Computed values

Within r2SCAN on r2SCAN+rVV10 geometries, an unsupported 10-cation-layer (011) slab cleaved from ferroelectric o-ZrO2 (Pca21) (polar axis: c, adsorbates: none) (remark: not checked against measurements) is found to have an energy of the parent bulk crystal relative to the bulk monoclinic (P21/c) phase of 50.0 meV per cation.